First-principles data

(001) MoSi2 surface (Pnma, No. 62), d_slab = 4.2 Å by TASK => density of states N(E) averaged over approximately EF ± 0.2 eV 0.210 states/eV per atom
Ag6SnSb (P-6m2, No. 187) by r²SCAN => bulk elastic modulus 88 GPa
Ir2Ni3Cu3Al8 (P4mm, No. 99), neutral Cu monovacancy (next to 8 Al, 5 Cu and 1 Ni), 32-atom supercell, referenced to the pure elements by GGA-PBEsol => formation enthalpy 0.6 eV
ordered InGaSe2.5Te0.5 (Cm, No. 8), two-dimensional crystal, number of layers: 1 by HSE06+D3(BJ) (remark: doubtful) => electron affinity (EA) 5.0 eV